compound  symmetry  functional  remark  result
WTaC2  P-3m1  r2SCAN+rVV10  -  density of states within about 0.4 eV of the Fermi energy 0.390 states/eV per atom
Li2AgCu2  I4/mmm  BEEF-vdW  -  density of states within about 0.4 eV of the Fermi energy 0.288 states/eV per atom
HfTiTe4  Imm2  TPSS  doubtful: the cell's symmetry or starting geometry may have kept it from a lower structure  density of states within about 0.4 eV of the Fermi energy 0.597 states/eV per atom
In3Al2SbTe6  C2/m  r²SCAN  -  density of states within about 0.4 eV of the Fermi energy 0.232 states/eV per atom
Mg4Nb2Pd3Au3  I4/mmm  HSE06  -  density of states within about 0.4 eV of the Fermi energy 0.422 states/eV per atom
antiperovskite Cr3PtN  -  r²SCAN  -  density of states within about 0.4 eV of the Fermi energy 1.219 states/eV per atom
SrInO3  Pm-3m  r²SCAN  -  density of states within about 0.4 eV of the Fermi energy 0.724 states/eV per atom; highest phonon frequency at q = 0 for the cell used in the calculation 714.9 cm^-1
Ti4Zr3VGe4  I-42m  r²SCAN  -  density of states within about 0.4 eV of the Fermi energy 0.810 states/eV per atom; highest phonon frequency at q = 0 for the cell used in the calculation 291.8 cm^-1